First-principles data

## wurtzite GaN (space group P63mc), Fe on Ga's site next to interstitial F, charge -1, spin 5/2, about Cs symmetry, nucleus: Fe with 1 F at 1.95 Å and 4 N at 1.98 to 2.06 Å, part of the defect and with the most spin
r2SCAN on HSE06 geometries results
remark: transition-metal guests' couplings missed their lab check; the orbital term is left out, and may be large
isotropic ⁵⁷Fe hyperfine coupling constant A_iso: -12.7 MHz
anisotropic ⁵⁷Fe hyperfine coupling constant b (A∥ = a + 2b): 0.15 MHz

## diamond cubic silicon (space group Fd-3m), complex formed by Au at a substitutional site and a Fe interstitial, charge +1, spin 1, about Cs symmetry, nucleus: Fe with 9 Si at 2.42 to 2.86 Å and 1 Au at 2.59 Å, part of the defect and with the most spin
PBEsol on HSE06 geometries results
remark: transition-metal guests' couplings missed their lab check; another electronic state than HSE06's; may be spin-contaminated; the orbital term is left out, and may be large
isotropic ⁵⁷Fe hyperfine coupling constant A_iso: -1.73 MHz
anisotropic ⁵⁷Fe hyperfine coupling constant b (A∥ = a + 2b): -0.30 MHz